{"compound": "Sr2OsH6(110) surface", "space_group": "Fm-3m, #225", "system": "5.3-Å-thick slab", "method": "r2SCAN+SOC", "electron affinity χ [eV]": 1.48}
{"compound": "MgLaZn2In", "space_group": "I-4m2, #119", "system": "La_In^×, 25 atoms/cell", "method": "r²SCAN", "average displacement of first-nearest-neighbor atoms away from the defect site [Å]": 0.172, "maximum change in position of a host atom [Å]": 0.174}
{"compound": "Mg2Cu3Zn", "space_group": "P6_3/mmc, #194", "method": "GGA-PBEsol", "DOS within ~0.4 eV of E_F [states/eV per atom]": 0.346}
{"compound": "Co3Ni5Cu2", "space_group": "P3m1, #156", "system": "Fe_Co (site 3 of 3), 16.7% Fe-doped", "method": "GGA-PBEsol", "DOS within ~0.4 eV of E_F [states/eV per atom]": 1.056, "degree of spin polarisation around E_F [%]": -62.76, "total spin magnetic moment of the cell [μB]": 17.25, "maximum local spin moment [μB]": 2.316}
{"compound": "CoNi2Cu", "space_group": "R-3m, #166", "method": "GGA-PBEsol", "DOS within ~0.2 eV of E_F [states/eV per atom]": 1.063, "average electron speed at the Fermi level [10⁵ m/s]": 3.156, "degree of spin polarisation around E_F [%]": -66.94, "G_VRH [GPa]": 97.63, "VRH Young's modulus [GPa]": 254.4, "second-order elastic constant C11 [GPa]": 384.3}
{"compound": "RuIrO4", "space_group": "I4_1md, #109", "system": "H_i^×, 24 atoms/cell", "method": "vdW-DF2", "DOS within ~0.4 eV of E_F [states/eV per atom]": 0.456}
{"compound": "Ca2SnS4", "space_group": "Pbam, #55", "method": "r²SCAN", "atomic volume [A^3/atom]": 22.9}
{"compound": "CsAgS3", "space_group": "C2/c, #15", "system": "Sb_S (6-fold site), 1 of 24 replaced", "method": "DFT-LDA", "remark": "doubtful", "theoretical largest gap near E_F [eV]": 0.372}
{"compound": "Ag4SnSb", "space_group": "P4/mmm, #123", "method": "vdW-DF3-opt1", "DOS within ~0.2 eV of E_F [states/eV per atom]": 0.354}
{"compound": "EuZn2Si2", "space_group": "Fmmm, #69", "method": "BLYP+U+SOC", "magnetic moment per atom [Bohr magnetons per atom]": 1.39}
{"compound": "InGaSSe(100) surface", "space_group": "Pmn2_1, #31", "system": "3.9-Å-thick slab", "method": "GGA-PBEsol", "valence band maximum below the vacuum level [eV]": 5.61}
{"compound": "MnFe2Ni(110) surface", "space_group": "P4mm, #99", "system": "3.4-Å-thick slab", "method": "HISS", "electron work function [eV]": 4.08}
{"compound": "CsCl-type CaPd", "space_group": "Pm-3m, #221", "system": "B_i^×, in the calcium-rich limit, using a cell of 32 atoms", "method": "r²SCAN", "formation enthalpy [eV]": 1.46}
{"compound": "MgZr2N", "space_group": "R3m, #160", "method": "PET-MAD-S 1.6 (machine-learned potential)", "B_0 [GPa]": 95}
{"compound": "K2LaReN4(100) surface", "space_group": "I-4, #82", "system": "6.1-Å-thick slab", "method": "GGA-PBEsol", "surface energy γ [J m⁻²]": 0.16}
{"compound": "Ti4Pt3NiGe4", "space_group": "Amm2, #38", "system": "Sb_Ge (next to 4 Pt), 1 of 8 replaced", "method": "r²SCAN", "substitution energy E_sub [eV]": 0.86}
{"compound": "SiO2", "space_group": "Ibam, #72", "method": "TASK", "strong-absorption onset (α = 10 μm⁻¹) [eV]": 10.72, "reflectance at 589 nm [%]": 3.276, "index of refraction n for 589 nm light": 1.442, "589 nm extinction coefficient": 0.000, "index of refraction n for 193 nm light": 1.508, "193 nm extinction coefficient": 0.000, "measured": "SiO2 (α-quartz, P3121): refractive index 1.5442 (at 589.2 nm)"}
{"compound": "Ag2ZnSiSe2Te2", "space_group": "Fmm2, #42", "method": "PET-OMAD-S (machine-learned potential)", "atomic volume [A^3/atom]": 26.3}
{"compound": "CuTeSe", "space_group": "P2_13, #198", "method": "r²SCAN", "atomic volume [A^3/atom]": 21.8}
{"compound": "Mg2Ir3Sb", "system": "film, in (10-10) orientation,, approximately 8 Å thick, indexed in the ordered unit cell, with In on the outermost Mg sites", "method": "optB88-vdW", "DOS within ~0.2 eV of E_F [states/eV per atom]": 0.384}
{"compound": "PdAu3Sn6", "space_group": "P2_1/c, #14", "method": "GGA-PBEsol", "remark": "without LO-TO splitting", "highest phonon wavenumber at q = 0 (without LO–TO splitting) [cm-1]": 186}
{"compound": "Al2O3(010) surface", "space_group": "C2/c, #15", "system": "8.6-Å-thick slab", "method": "optB86b-vdW", "valence band maximum below the vacuum level [eV]": 7.19}
{"compound": "ordered Hg0.5Zn0.5S(010) surface", "space_group": "Pna2_1, #33", "system": "11.9-Å-thick slab", "method": "GGA-PBEsol", "electron affinity χ [eV]": 4.50}
{"compound": "YZr2Pt9", "space_group": "P4/mmm, #123", "system": "V_Pt^× (site 3 of 4), 24 atoms per supercell, pure elements as reference", "method": "r2SCAN+SOC", "formation enthalpy [eV]": 2.28}